Simulation summary

LaCoIn2Bi (P4/mmm) by GGA-PBEsol => density of states within about 0.4 eV of the Fermi energy 0.715 states/eV per atom, G_VRH 26.42 GPa, Hill-averaged Young's modulus 70.42 GPa, C11 142.2 GPa, C12 41.04 GPa, C13 38.09 GPa
Zr6PtPd (Pm-3) by r2SCAN-L => density of states within about 0.4 eV of the Fermi energy 1.128 states/eV per atom
CoPtNiSi3 (R3m) by v2-sregTM => density of states within about 0.4 eV of the Fermi energy 0.480 states/eV per atom
Cr3Si (Pm-3n) by r²SCAN => density of states within about 0.4 eV of the Fermi energy 0.647 states/eV per atom
GdNiSn (P63/mmc) by GGA-PBEsol => density of states within about 0.4 eV of the Fermi energy 0.717 states/eV per atom, spin polarization near EF -2.68 %, maximum local spin moment 6.790 μB
Ni4BC (P-3m1), 2 + 2 superlattice by r²SCAN => density of states within about 0.4 eV of the Fermi energy 0.445 states/eV per atom
ZrCd6 (Fm-3m) by r2SCAN+rVV10+SOC => density of states within about 0.4 eV of the Fermi energy 0.755 states/eV per atom
NbTaCo3Ir (R3m) by GGA-PBEsol => density of states within about 0.4 eV of the Fermi energy 1.402 states/eV per atom, spin polarization near EF -7.40 %, maximum local spin moment 0.314 μB